Task: estimate the ωB97M-V//r2SCAN+rVV10 with a CCSD(T) cluster correction result for the etch step (*N)2(*NH)Si(NH2) + HCl(g) + H2O(g) → (*N)2(*NH)SiCl + H2O(g) + NH3(g) (HCl replacing NH2, with H2O as the proton's relay) on β-Si3N4(0001) terminated with 6.0 NH2/nm² and 6.0 NH/nm² (surface unit cell of 1.50 nm²) (remark: r2SCAN+rVV10 missed its lab check on barriers; a higher saddle may lie on the way; the saddle covers only a later part of the step; the saddle covers only part of the step).
Answer: reverse barrier from the adsorbed products 1.72 eV

Q: What does RPBE//r2SCAN+rVV10 give for the reaction Ga(CH3)3(g) → Ga(CH3)2* + CH3* (dissociative adsorption; Ga(CH3)2 goes to the N atom and CH3 to the Al atom) at two top atoms that face each other across a trough (bare Al and bare N) on clean (10-10)-oriented AlN surface (surface cell area 1.23 nm²) (remark: r2SCAN+rVV10 missed its lab check on barriers; a higher saddle may lie on the way; the saddle covers only a later part of the step; the saddle covers only part of the step; the saddle may be that of another motion)?
A: The energy barrier of the reverse step is 0.45 eV.